H out-diffusion at the Ti(0001) surface, from the preferred subsurface site in the top 2.15 Å to the preferred adsorption site, at 1.9 H atoms per nm²; BEEF-vdW on rescaled rev-vdW-DF2 geometries (remark: the same calculation in rev-vdW-DF2 missed its lab check; magnetic, but relaxed without spin); overall energy barrier without zero-point correction: 0.35 eV
α-quartz SiO2(0001), fully dehydroxylated, Si–O–Si bridged, etch step (*O)3SiF + HF(g) + HF(g) → (*O)2SiF2 + *OH + HF(g) (HF breaking the Si-O back bond, with a second HF as the proton's relay; once the site has reacted with 1 HF), computational cell spanning 1.44 nm² in the surface plane; RPBE//r2SCAN+rVV10 (remark: r2SCAN+rVV10 missed its lab check on barriers; a better way to the gas may need less); overall activation energy (maximum energy rise from any state to any later state, desorption included): 0.96 eV
hydroxyl-covered α-phase Al2O3(1-102), terminal OH 4.1 nm⁻², bridging OH 4.1 nm⁻², etch step *Al + *OH + HCl(g) → *Al-Cl + H2O(g) (HCl turning OH into H2O), computational cell spanning 1.22 nm² in the surface plane; rev-vdW-DF2//r2SCAN+rVV10 (remark: not checked against measurements; a better way to the gas may need less; no saddle was found); overall activation energy (maximum energy rise from any state to any later state, desorption included): 1.49 eV
(001)-oriented Si with an otherwise H-saturated 2×1 surface reconstruction, reaction GeCl3* + H* → GeCl2* + HCl(g) (elimination from an adsorbed fragment; the group's Cl leaves with the other site's H) at the two atoms of one dimer (Si-GeCl3 and Si-H), calculated in a cell of 2.36 square nanometers; HSE06-D3(BJ)//r2SCAN+rVV10 with a ωB97M-V cluster correction (remark: not checked against measurements; the path ends above the lowest product, and the step's own rise may be far lower; the path's product lies well above the lowest; the saddle may be that of another motion); overall activation energy (maximum energy increase from any state to any later state, including desorption): 3.16 eV
inward diffusion of B at the Sc-terminated ScSi(010) surface, axes c < a < b, 1.7 B atoms/nm², from its most stable site on the surface to that up to 2.15 Å deep; rev-vdW-DF2 (remark: not checked against measurements); overall energy barrier without zero-point correction: 0.53 eV; ZPE correction to Ea: 0.02 eV; rate prefactor ν at 300 °C: 2.3e+12 s⁻¹